First-principles data

formula & symmetry & system & theory & remark & result \\
\hline
Nb5Pt4Cu & P4/mmm & neutral Cu vacancy, 40-atom cell, from the pure elements & PET-OMAD-S (machine-learned potential) & - & formation energy 1.88 eV \\
CsTcF$_6$ & R$\bar{3}$m, no. 166 & - & r2SCAN & - & reflectance at 589 nm 7.116 %; refractive index at 589 nm 1.728; extinction coefficient at 589 nm 0.000; refractive index at 193 nm 1.418; extinction coefficient at 193 nm 0.016 \\
Sc$_2$Zr$_2$O$_7$ & C2/m, no. 12 & - & HSE06 & - & theoretical band gap 6.03 eV \\
UVC2 & Pnma & (100) surface, 11.0 Å film & r2SCAN & - & net magnetic moment 0.35 μB per atom \\
Ni & R$\bar{3}$m, no. 166 & neutral Ni interstitial ($\mathrm{Ni_{i}}$), relative to the pure elements, supercell of 27 atoms & HISS & doubtful: it includes the strain energy of another functional's geometry & formation energy 5.53 eV \\
Mo2Re2S7Se & Pm & neutral S vacancy (site 1 of 7), 24-atom cell & rev-vdW-DF2 & - & density of states within about 0.4 eV of the Fermi level 0.373 states/eV per atom \\
Hf$_3$PtSe$_8$ & P$\bar{3}$m1, no. 164 & neutral missing Hf atom (VHf) (site 2 of 2), 36-atom supercell & r2SCAN & - & theoretical gap between filled and empty levels 0.000 eV \\
Ir6Al2B & Fm-3m & (111) surface, 4.5 Å film & PBEsol & - & density of states within about 0.2 eV of the Fermi level 0.977 states/eV per atom \\
Ta$_4$WC$_5$ & C2/m, no. 12 & - & r2SCAN & - & lattice constant a 10.43 Å; lattice constant b 3.140 Å; lattice constant c 7.695 Å; density 14.65 g/cm³; mean distance to the nearest neighbour 2.195 Å; β of the conventional cell 119.5 ° \\
Ba2ZnReO6 & Fm-3m & neutral Ba vacancy, 40-atom cell, from the pure elements & r2SCAN & doubtful & formation energy 5.14 eV \\
CsMgTlCl$_6$ & P312, no. 149 & (11$\bar{2}$0) surface, 6.6 Å thick & HSE06 & - & theoretical smallest direct gap 3.319 eV \\
Ti3Si2 & P4/mbm & - & MS1 & - & density of states within about 0.4 eV of the Fermi level 0.749 states/eV per atom \\
Mg$_4$La$_2$PtCu & Amm2, no. 38 & Mn on the Cu site (MnCu), 1-in-4 replacement & r2SCAN & doubtful & substitution energy 1.87 eV \\
Fe$_5$WSi$_4$ & - & (110) thin film, ~8 Å thick, indexed on the ordered crystal's axes, outermost Fe replaced by Os & BEEF-vdW & - & density of states within about 0.2 eV of the Fermi level 0.596 states/eV per atom \\
Co & P6/mmm, no. 191 & (10$\bar{1}$1) surface, 9.8 Å thick & TM & - & density of states within about 0.2 eV of the Fermi level 0.937 states/eV per atom; spin polarisation near the Fermi level -68.59 %; largest spin moment on one atom 1.923 μB \\
YNi$_2$Cu$_4$ & I4/mmm, no. 139 & - & PBEsol & - & formation energy -0.17 eV per atom \\